DFT results

In1 P2 Sc1 (P4/mmm, #123) was studied in SevenNet-l3i5 (machine-learned potential), where its formation energy equals -0.71 eV/atom. Within LDA, a sheet of GeTaVS6 (+1.5% uniaxial strain in its plane, at right angles to a shortest lattice vector) is found to have an ionization energy of 5.80 eV. Within PBE, MoPN3 (Amm2) (remark: doubtful: it includes the strain energy of another functional's geometry) is found to have a formation energy of -0.30 eV/atom. A sheet of WSeTe (+4.8% biaxial strain in its plane) was studied in HSE06@PBE (remark: doubtful), where its electron affinity equals 4.33 eV. fcc Ti was studied in EAM (force field), where its bulk modulus equals 99 GPa. In the lab, Ti (phase not stated) shows a bulk modulus of 109 GPa (120 K). Mg1 O2 Zn1 (P3m1, #156) was studied in r2SCAN+D3(BJ) (remark: doubtful: it includes the strain energy of another functional's geometry), where its energy relative to the C2 structure equals -17.55 meV/atom. Within PBEsol, K2SnGeI6 (Pm) is found to have a formation energy of -1.01 eV/atom. La2 P3 Rb3 (R-3m, #166) was studied in PBEsol, where its volume equals 43.5 Å³/atom.